Calculations on monoclinic Ni(HCO2)2·2H2O (P2_1/c, #14) with r²SCAN+U yield a bulk modulus B0 of 36 GPa. Calculations on tetragonal Y5CSe4 (I4/m, #87) with r²SCAN yield a V/N of 22.6 Å³/atom. With r²SCAN, we obtain for rhombohedral PmCeN2 (R-3m, #166) a formation energy of -1.70 eV per atom. Calculations on trigonal Al2Zr4CaC3 (P-3m1, #164) with r²SCAN yield a shear modulus μ of 79 GPa and a Young modulus of 194 GPa. Calculations on SmRu2Si2 (I4/mmm) with r²SCAN yield a bulk modulus B0 of 151 GPa. Calculations on the (11-20) rhombohedral CdMgSr2As2Te surface (R3m, #160) with r²SCAN+rVV10 yield an E_surf of 0.82 J m⁻². Calculations on cubic Pt4YBa (F-43m, #216) with r²SCAN yield a bulk modulus B0 of 142 GPa. With r²SCAN+rVV10, without spin-orbit coupling, averaged at 300 K, over all directions, we obtain for monoclinic SiS2 (P2_1/c, #14) an average effective mass of holes of 2.12 m₀. With r²SCAN+rVV10, we obtain for a neutral O vacancy in Ba2PdTiO6 (Fm-3m) a total magnetic moment difference (cell with one vacancy minus perfect cell) of 0.00 Bohr magnetons. Calculations on trigonal Al2ScN3 (P-3m1, #164) with r²SCANh yield a computed band gap Eg of 2.14 eV. Calculations on triclinic BiMn3IO24Se7 (P1, #1) with HSE yield a computed Eg (direct) of 2.24 eV and an E_compound − E_competing phases of 40 meV atom⁻¹. Calculations on Fe3BO6 (Pnma) with r²SCAN+U yield a bulk modulus B0 of 197 GPa. Calculations on orthorhombic VAl2O4 (Pnma, #62) with r²SCAN+U yield a computed band gap Eg of 2.02 eV. Calculations on hexagonal Bi3Ba5 (P6_3/mcm, #193) with r²SCAN+rVV10 yield a bulk modulus B0 of 27 GPa. Calculations on trigonal Be10Mg3N8 (P-3m1, #164) with r²SCAN yield a total magnetic moment per atom of 0.00 μ_B/atom. With r²SCAN+rVV10, we obtain for BaSrC3 (P21/m) a V/N of 18.6 Å³/atom. Calculations on trigonal GaCo3Fe2 (P-3m1, #164) with r²SCAN yield a Fermi velocity (RMS average) of 8.06 10⁵ m/s, an ωp,a of 5.62 eV, a b-axis plasma frequency of 5.62 eV and a plasma frequency along the c axis of 4.85 eV. With r²SCAN, we obtain for the (01-12) rhombohedral MgTlLiNaSbSe4 surface (R3m, #160) an E_surf of 0.31 J m⁻². Calculations on the (311) tetragonal FeTcTi2 surface (P4/mmm, #123) with r²SCAN yield a work function of 3.79 eV. With an optimally tuned hybrid, we obtain for rhombohedral Be2CO4 (R-3, #148) a computed band gap Eg of 11.19 eV. With r²SCAN, we obtain for the neutral V_O defect in orthorhombic Cu4YSrBaO8 (Amm2, #38) (oxygen chemical potential at its upper limit) a formation enthalpy of 2.07 eV. With r²SCAN+U, we obtain for K3Mo2O8 (C2/m) (remark: the magnetic order is undecided) a highest magnetic moment on any atom of 0.43 Bohr magnetons, a Js of 0.05 T and a FM stabilisation energy against the most favourable competing order of 0.0 meV per magnetic atom. Calculations on triclinic SnKRbCsBS5 (P-1, #2) with r²SCAN+rVV10 yield a bulk modulus B0 of 18 GPa. With r²SCAN, we obtain for the (102) tetragonal AlAuPd6 surface (I4_1/amd, #141) a r²SCAN adsorption energy E_ads of molecularly adsorbed H2O of -0.47 eV.